{"formula": "zinc oxide", "case": "Sn–Li defect pair (Sn_Zn–Li_Zn), in its lowest form at each charge", "xc": "HSE06 hybrid DFT", "remark": "not checked against measurements", "V_rel (q = +1, E_F = VBM) [Å³]": 7.5, "trace of the relaxation volume tensor for q = +1, E_F at the CBM [Å³]": 10.1, "dE_f/dε_∥ ((001) biaxial strain, tension positive, charge state +1, E_F = E_VBM) [meV/%]": -155, "minimum ∂E_form/∂ε over orientations, uniaxial tension along [100] with lateral relaxation, charge state +1, Fermi level at E_v [meV/%]": -44, "maximum strain derivative of the defect formation energy over orientations, uniaxial tension along [100], charge state +1, Fermi level at the VBM [meV/%]": -43}
{"formula": "C2H5 adsorbed on Mo(110) in the presence of 1.7 preadsorbed ethylbenzene molecules per nm²", "case": "1.75 nm² cell, PhEt: ethylbenzene", "xc": "rev-vdW-DF2", "remark": "this method missed its lab check on clean surfaces; the search may have missed a lower arrangement of the layer", "formation energy w.r.t. CH4(g) + H2(g) [eV]": 0.58}
{"formula": "In-Ga-O in the amorphous phase (In:Ga at. ratio 1:5)", "case": "O atom (bonded to 3 Ga; 2.99 Å from the defect) at an O vacancy (charge 0; the missing O was bonded to 1 In and 2 Ga; nearest metals Ga at 1.3 Å, Ga at 1.4 Å, In at 2.6 Å, Ga at 3.3 Å and In at 3.7 Å)", "xc": "r2SCAN meta-GGA", "remark": "such values missed their lab check; a learned potential made the glass", "¹⁷O quadrupolar coupling constant C_Q [MHz]": 4.86, "EFG tensor asymmetry": 0.39}
{"formula": "Na monomer on bare GaN(10-10)", "xc": "transition-state theory on rev-vdW-DF2", "remark": "the same calculation in r2SCAN+rVV10 missed its lab check on barriers; the prefactor is assumed, and may be tenfold off; only a scale, as the barrier is under 3 kT", "per-path rate constant for hopping in the lowest-barrier direction at 250 °C [s⁻¹]": 8.7e+11, "per-path rate constant for hopping in the lowest-barrier direction at 400 °C [s⁻¹]": 2e+12}
{"formula": "dissociation of adsorbed MoF5 into adsorbed MoF4 and adsorbed F on the Si-terminated (110) surface of Mo3Si precovered with 14.8 F per nm²", "case": "1.35 nm² cell", "xc": "harmonic transition-state theory on RPBE//rev-vdW-DF2", "remark": "the surface itself rearranges; an adsorbed state may be short-lived; the layer has a lower arrangement that the search missed; the layer rearranges into a higher form than its reference, and a lower one may exist; may include a further rebuilding of the surface; only an estimate, as no saddle converged; may be too fast, as any rise to the separated fragments isn't counted; the reactant is unbound in this method, so this means little", "log10 of the rate constant of the forward reaction in s⁻¹ at 200 °C": -15.0, "log10 of the rate constant of the forward reaction in s⁻¹ at 300 °C": -10.3, "log10 of the rate constant of the forward reaction in s⁻¹ at 400 °C": -7.0}
{"formula": "TiN(111) terminated by a full monolayer of NH on the next-layer N sites", "case": "band of the Mo-N stretch of N bonded to Mo and three Ti (mixed with the symmetric Ti-N stretch of N bonded to Mo and three Ti; one mode per cell) at the reacting site after the step N-H* + MoO2Cl2 → N-MoO2Cl* + HCl, 0.9 nm² cell", "xc": "DFT (PBEsol)", "remark": "an idealized termination; the product may have lower forms", "d_avg of the bonds involved in the stretching mode [Å]": 1.857}
{"formula": "ordered Mg0.25Zn0.75Se", "sg": "P-43m", "case": "Mo incorporated on the Mg sublattice (Mo_Mg), an ordered alloy", "xc": "DD-RSH-CAM", "highest thermodynamically stable charge state [e]": 2, "q_min (lowest stable charge state) [e]": -1}
{"formula": "the reaction Ir(CH2CHCH2)3* → Ir(CH2CHCH2)2(CH2CHCH)* + H* on Ir(111) precovered with 3.7 NH per nm²", "case": "1.61 nm² cell", "xc": "RPBE//rev-vdW-DF2", "remark": "counts from the reactant's rearranged layer; the top may be too high, as its layer is in a higher form than the reactant's; the search may have missed a lower arrangement of the layer; the barrier may be far too high, as the top wasn't joined to the reactant; the barrier may be too low, as DFT didn't follow the whole path; any barrier to entering the layer is left out; no saddle, as the path falls straight to the products", "maximum energy along the proposed reaction path, relative to the gas-phase reactant [eV]": 2.35}
{"formula": "amorphous Si2N2O with NH2, OH and NH at 1.7, 3.4 and 3.4 per nm² respectively", "case": "recoil ejection of Si(NH2) from the surface, kick along the outward normal to the group Si(NH2) as a whole, which has 2 Si-O and 1 Si-N bonds to the surface and whose Si lies 2.33 Å below the highest atom, 1.18 nm² cell at 0 K", "xc": "RPBE on r2SCAN geometries", "remark": "not checked against measurements; a learned potential made the glass", "frozen-geometry removal energy E_rem of neutral Si(NH2) [eV]": 12.83}
{"formula": "titanium trialuminide", "sg": "I4/mmm", "case": "I_i diffusion, at rest I takes a site of Al and pushes that atom out, in the fastest direction, nearly isotropic, under 1 bar of I2, as if the solution stayed dilute and no compound formed", "xc": "RPBE + harmonic transition-state theory on rescaled r2SCAN geometries and vibrations", "remark": "not checked against measurements; the lowest interstitial has a host atom off its site, which may take a high barrier to reach; a lower, broken-up form of the interstitial isn't counted; the small cell strains the saddle, raising its energy; one saddle of the network is mostly a move of host atoms, with an assumed prefactor; a lower path may have been missed; reaching this path from the most stable site may cost more", "log₁₀[Φ/(atoms m⁻¹ s⁻¹)] at 100 °C": -81.6, "log₁₀[Φ/(atoms m⁻¹ s⁻¹)] at 400 °C": -37.6, "log₁₀[Φ/(atoms m⁻¹ s⁻¹)] at 800 °C": -17.1}
{"formula": "iridium monosilicide", "sg": "Pnma", "case": "Sb_i diffusion, axes b < a < c", "xc": "r2SCAN meta-GGA", "QTAIM (Bader) net atomic charge of Sb at the saddle point [e]": 0.54, "m_Sb at the TS [Bohr magnetons]": 0, "relaxation volume ΔV_rel at the transition state [Å³]": 33.4, "d_min(Sb-Ir) at the TS [Å]": 2.44, "d_min(Sb-Si) at the TS [Å]": 2.57}
{"formula": "titanium diboride", "sg": "P6/mmm", "case": "AlB2-type structure, in tension along [0001], other stresses relaxed", "xc": "DFT (PBEsol)", "remark": "the same calculation in r2SCAN missed its lab check; in r2SCAN an instability sets in before the peak", "theoretical tensile strength, taken at the first true-stress peak [GPa]": 66.0}
{"formula": "a shorted capacitor of polar (Pca21) ZrO2 (001) between W(110) electrodes", "case": "8 cation planes thick, bcc W strained to fit the film, abrupt single-domain model, polarization counted from cubic fluorite, with 1/2 O removed and 1/2 N added for each outermost cation at its top interface, polarized toward the top interface", "xc": "RPBE on r2SCAN+rVV10 geometries", "remark": "not checked against measurements", "electric field in the film perpendicular to the interfaces (positive in the polarisation direction) [MV/cm]": -0.9}
{"formula": "intermediate of the gas-phase reaction Mo(N(CH3)2)4 + cyclo[NHSiH2NHSiH2] → Mo(NHSiH2NHSiH2N(CH3)2)(N(CH3)2)3", "case": "singlet, whose only reacting bonds are the old Mo-N and the old Si-N and the new Si-N, off the path; second reactant: a molecular model of a silazane ring of two Si; surface modeled: silicon nitride", "xc": "PW6B95-D3(BJ)//ωB97X-D3(BJ)", "remark": "not checked against measurements; a structure keeps a stray imaginary mode", "H(298 K) − ΣH(free reactants, 298 K) [kJ/mol]": -48.6}
{"formula": "non-crystalline SiO2 with 4.1 F atoms per square nanometre", "case": "ligand transfer F* + CCl4 → Cl* + CFCl3, which hands Cl to a top Si atom (originally bonded to 3 O and 1 F), 1.45 nm² cell", "xc": "HSE06-D3(BJ)//r2SCAN+rVV10 with a ωB97M-V cluster correction", "remark": "not checked against measurements; one patch of a glass that a learned potential made; the surface is metastable, as it has a lower form", "adsorption energy of the reactant in the initial state, negative when bound [eV]": -0.56, "net reaction energy including product desorption, relative to the separated reactants [eV]": 0.31, "E(adsorbed products) − E(separated reactants) [eV]": 0.11, "desorption energy of the gaseous reaction product [eV]": 0.20}
{"formula": "silicon-rich hydrogenated amorphous silicon nitride (SiN:H) with 13% H (modelled as Si52N56H16)", "case": "reaction Si-H + HBr → Si-Br + H2 of one molecule with one Si-H bond, at one 1.49 Å bond picked as typical, with the attacked Si bonded to 2 H and 2 N, and the leaving H to 1 Si", "xc": "rev-vdW-DF2 on r2SCAN+rVV10 geometries", "remark": "barely checked against measurements; the glass is a bond-switching model; probably about 0.2 eV too low, to judge by coupled cluster on molecules", "E_TS (vs. free gas + empty glass) [eV]": 1.30, "E_a (from the molecule's lowest state next to the bond) [eV]": 0.26}
{"formula": "bixbyite In2O3", "sg": "Ia-3", "case": "C on O's site next to Sn on In's site, charge 0, spin 1/2, on the In site with 6 O at a mean 2.18 Å, about C1 symmetry, nucleus: Sn with 5 O at 2.09 to 2.16 Å and 1 C at 2.12 Å, part of the defect, 2.12 Å from the atom with the most spin", "xc": "r2SCAN on HSE06 geometries", "∫(ρ↑ − ρ↓) dV over the atom's Voronoi cell [electrons]": -0.002}
{"formula": "4H-SiC", "sg": "P63mc", "case": "F on C's site next to Ge on Si's site, 4H polytype, charge 0, spin 1/2, on the hexagonal site of Si and the quasi-cubic site of C, about C1 symmetry, nucleus: Si with 4 C at 1.89 to 1.90 Å, 2.66 Å from the atom with the most spin", "xc": "PBEsol on HSE06 geometries", "remark": "the isotropic part lacks core polarization", "²⁹Si Fermi contact term [MHz]": -19.6, "anisotropic HF interaction constant b for ²⁹Si (defined by A∥ = a + 2b) [MHz]": -2.14}
{"formula": "aqueous-phase HCl attack that cleaves the Zr–O bond of the Zr-silicate model cluster Zr(OSiH3)2(OH)-OSiH3", "case": "3 further explicit waters, etchant at 1 mol/L, its parts already together, a path on which the metal first binds the new group", "xc": "ωB97M-V/C-PCM//B3LYP-D4", "remark": "this method missed its lab check; B3LYP-D4 and ωB97M-V disagree, so the saddle may be misplaced; the metal has fewer neighbors than in many solids, so may react far more easily than its film; the metal may hold too few waters; ωB97M-V's barriers on metals are below measured ones; forms with a further bridge, which can be much lower, were left out", "activation free energy at 25 °C (largest rise from the reactants or any earlier minimum) [kJ/mol]": 62.9, "log₁₀(k_TST/s⁻¹) per bond (25 °C, [preassociated etchant] = 1 M)": 1.8}
{"formula": "In-Zn-O in the amorphous phase (In:Zn at. ratio 2:1)", "case": "mean spectrum of 8 random O atoms, defect-free, quenched sample 5, 1 eV broadening, energy scale calibrated to ZnO's measured peak", "xc": "LAK with a full core hole on r2SCAN geometries", "remark": "such values missed their lab check; a learned potential made the glass", "photon energy at which the O K-edge absorption cross section first reaches 0.25 Mb [eV]": 531.37, "centroid energy of the O K-edge absorption spectrum between 528 and 548 eV [eV]": 538.22, "O K-edge XAS peak position (only peak) [eV]": 533.5}
{"formula": "AlN(10-10) passivated with a single OH on every outermost Al and a single H on every outermost N", "case": "etch step *Al + *OH + HI(g) → *Al-I + H2O(g) (HI turning OH into H2O), 0.93 nm² cell", "xc": "r2SCAN+rVV10", "remark": "the surface is metastable, as it has a lower form", "zero-point contribution to ΔE_rxn from separated reactants to separated products [eV]": 0.06}
{"formula": "silicon", "case": "H–Ag defect pair (H_i–Ag_Si), charge 0, spin 1, about C3v symmetry, nucleus: Si with 4 Si at 2.35 to 2.36 Å, 5.8 Å from the atom with the most spin, mean of 6 alike", "xc": "DD-PBE0 on HSE06 geometries", "remark": "not fully relaxed", "∫(ρ↑ − ρ↓) dV over the atom's Voronoi cell [electrons]": 0.015}
{"formula": "gallium phosphide", "case": "vacancy–As defect pair (V_P–As_P), in the lowest form on its migration path", "xc": "HSE06 hybrid DFT", "remark": "a rival form or path lies close; not checked against measurements", "V_rel (q = -1, E_F = VBM) [Å³]": -16.3, "trace of the relaxation volume tensor for q = -1, E_F at the CBM [Å³]": -13.1}
{"formula": "the gas-phase dissociative ionization e⁻ + Cr(CO)4(NH3) → Cr(CO)4 + NH3⁺ + 2 e⁻", "xc": "r2SCAN-D4//ωB97X-D3(BJ)", "remark": "not checked against measurements", "0 K thermochemical threshold energy [eV]": 11.36}